Calculated properties

1. gas-phase negative ion formation via e⁻ + SnOCl2 → SnCl2⁻ + O: CCSD(T)//ωB97X-D3(BJ) (remark: not checked against measurements) thermodynamic threshold (T = 0 K) 0.80 eV
2. gas-phase dissociative ionization e⁻ + nBu → 1-C4H8⁺ + H + 2 e⁻, parent molecule: butyl radical: ωB97M-V//ωB97X-D3(BJ) (remark: not checked against measurements) thermodynamic threshold (T = 0 K) 10.69 eV
3. the gas-phase ion-pair formation e⁻ + GaMe(OEt) → Ga(OEt)⁺ + CH3⁻ + e⁻: PBE0-D3(BJ)//ωB97X-D3(BJ) (remark: not checked against measurements) thermodynamic threshold (T = 0 K) 9.72 eV
4. Ag(NH3)⁺ formation from gas-phase AgCl(NH3) (e⁻ + AgCl(NH3) → Ag(NH3)⁺ + Cl + 2e⁻): ωB97M-V//ωB97X-D3(BJ) (remark: not checked against measurements) thermodynamic threshold (T = 0 K) 9.94 eV
5. CFI2⁺ formation from gas-phase CFI3 (e⁻ + CFI3 → CFI2⁺ + I + 2e⁻): r²SCAN-D4//ωB97X-D3(BJ) thermodynamic threshold (T = 0 K) 9.31 eV
6. gas-phase negative ion formation via e⁻ + TaH2Cl → TaH2 + Cl⁻: PBE0-D3(BJ)//ωB97X-D3(BJ) (remark: not checked against measurements; a ground state's spin is unsure) thermodynamic threshold (T = 0 K) 1.67 eV
7. the gas-phase dissociative electron attachment e⁻ + GaBr3(PMe3) → GaBr3⁻ + PMe3: PBE0-D3(BJ)//ωB97X-D3(BJ) (remark: not checked against measurements) thermodynamic threshold (T = 0 K) -0.42 eV
8. gas-phase dissociative electron attachment e⁻ + SnMe3(tBu) → SnMe2(tBu)⁻ + CH3: ωB97M-V//ωB97X-D3(BJ) (remark: not checked against measurements) thermodynamic threshold (T = 0 K) 1.31 eV